1. monoclinic Ge6Si5C in Pm, monoclinic: GFN1-xTB (tight binding) density of states within about 0.4 eV of the Fermi level 0.111 states/eV per atom